Computed values

AlPbCu2Co2Ti2 (P-4m2, No. 115), on the lattice of Ti2Co2Cu2GaAl
functional: r2SCAN
calculated bandgap energy: 0.00 eV

Cr6O (P-31m, No. 162)
functional: r2SCAN
atomic volume: 10.8 A^3/atom

InAlGa4N6 (Cmmm, No. 65), +0.8% uniaxial strain along [001]
functional: PBEsol
remark: without LO-TO splitting
ω_max(Γ): 674 cm-1

chalcopyrite-type CuPN2, -1.6% uniaxial strain along [001]
functional: PBEsol
orientationally averaged effective hole mass (harmonic average): 1.783 m0
median of the optical transition energies: 7.358 eV
ΔE vs. the undeformed cell: 1.660 meV atom⁻¹
uniaxial stress (+ tensile, − compressive): -3.369 GPa

USb2 (P4/nmm, No. 129), +1.5% uniaxial strain along [100], other dimensions held
functional: r2SCAN
magnetic moment per atom: 0.00 μB per atom

ordered MnAl0.5In0.5 (P4/mmm, No. 123)
functional: SevenNet-0 (machine-learned potential)
stiffness matrix element C44: 51.68 GPa
Hill-averaged Poisson ratio: 0.306
longitudinal wave velocity of the polycrystalline aggregate: 3.924 km s⁻¹
polycrystalline shear wave velocity: 2.074 km s⁻¹
elastic-constant Debye temperature T_D: 275.8 K

Co2SrO3 (Cmmm, No. 65), +3.38% shear strain between [001] and [010]
functional: r2SCAN
remark: doubtful
maximum local spin moment: 1.239 μ_B

CaYSe2 (R-3m)
functional: HSE06
DOS within ~0.2 eV of E_F: 0.304 states/eV per atom
average electron speed at the Fermi level: 7.493 10⁵ m/s

HfZrSn2S8 (P2/m), +4.5% shear strain between [100] and [010]
functional: PBEsol0
calculated bandgap energy: 1.63 eV

NaKRbSb (P-6m2, No. 187)
functional: revTPSS
conduction-band effective mass: 0.12 m0

In2CdCs4Cl12 (R-3m, No. 166)
functional: PBEsol
conduction-band effective mass: 0.33 m0

ZnSe (P42/mnm), -0.75% biaxial strain in the (100) plane
functional: HSE06
lattice parameter c: 4.018 Å
ρ_calc: 4.946 g/cm³
mean NN distance: 2.438 Å
minimum distance from Zn to its nearest neighbors: 2.438 Å
distance from Zn to its farthest first-shell neighbor: 2.508 Å
ε_zz (z normal to the (100) plane): 0.902 %
measured: unstrained ZnSe (cubic, F-43m): density = 5.266 g/cm³ (300 K)

SrHOCl (P63mc, No. 186), +1.5% biaxial strain in the (11-20) plane
functional: HSE06
calculated min. direct gap: 6.460 eV
orientationally averaged effective hole mass (harmonic average): 1.858 m0
ΔE vs. the undeformed cell: 1.409 meV atom⁻¹
avg. in-plane stress (+ = tension): 0.913 GPa

AuAg2CsS2 (C2/c, No. 15), on the lattice of RbAg2AuS2
functional: r2SCANh
calculated min. direct gap: 2.629 eV

CuV2 (Fmmm, No. 69), +2.4% biaxial strain in the (001) plane
functional: WC
average electron speed at the Fermi level: 3.197 10⁵ m/s
ΔE vs. the undeformed cell: 11.68 meV atom⁻¹
avg. in-plane stress (+ = tension): 5.784 GPa

B7As3Bi4 (R3m, No. 160)
functional: PET-OMAD-S (machine-learned potential)
lowest q = 0 optical phonon frequency ν_opt (minus sign if imaginary): 34.93 cm-1